DFT results

1. GaAl3P4 in P-43m, Li on Ga's site, an ordered alloy: DD-RSH-CAM shortest Li–P bond length, q = -2 2.39 Å, displacement of Li from the lattice site in charge state -2 0.01 Å